DFT results

| formula | space group | functional | remark | formation energy from the elements [eV/atom] |
|---|---|---|---|---|
| scandium gallium bismuth oxide (Sc<sub>2</sub>GaBiO<sub>6</sub>) | Cm, monoclinic | WC | doubtful: it includes the strain energy of another functional's geometry | -2.5 |
| CuMgO₂ | Cmme | PBEsol | - | -1.7 |
| delafossite CuAlO<sub>2</sub> | R-3m, rhombohedral | r2SCAN | - | -2.3 |
| LaTiO2S | P4/mmm | PBE | - | -2.5 |